{"formula": "Ag2VO(P2O7)", "sg": "P21/c", "xc": "r2SCAN+U", "electron effective mass [electron masses]": 15.00}
{"formula": "M-fergusonite TbNbO₄", "xc": "r²SCAN", "remark": "4f levels left out", "gap slope with pressure [meV/GPa]": -7.6, "calculated gap slope with log volume [eV]": 1.13, "hydrostatic bulk modulus [GPa]": 149}
{"formula": "monoclinic Cu₆Zn₂Sn", "sg": "C2/m", "xc": "r²SCAN", "unscreened plasma energy of free electrons [eV]": 7.88, "least unscreened plasma energy over polarisations [eV]": 7.44, "lowest plasmon [eV]": 12.59, "plasmonic quality −ε1/ε2 at 633 nm": 1.1, "sunlight absorbed by an opaque piece [%]": 23, "daylight through a 10 nm film [%]": 27}
{"formula": "triclinic C₁₂H₁₀BrCuN₆", "sg": "P-1", "xc": "r2SCAN+rVV10", "electrons per atom (filled shells, Cu 3d)": 9.7, "band centre from the valence band top (filled shells, Cu 3d) [eV]": -0.86, "electrons per atom (filled shells, C 2p)": 2.4, "band centre from the valence band top (filled shells, C 2p) [eV]": -6.33, "electrons per atom (filled shells, N 2p)": 3.2, "band centre from the valence band top (filled shells, N 2p) [eV]": -6.06}